DFT results

Task: estimate the PBEsol result for Ni diffusion along the Σ5 (001) twist grain boundary in fcc Cu (remark: the same calculation in r2SCAN missed its lab check).
Answer: migration energy of the substitutional nickel–copper vacancy complex along [310] 0.45 eV and migration energy of the substitutional nickel–copper vacancy complex along [-130] 0.46 eV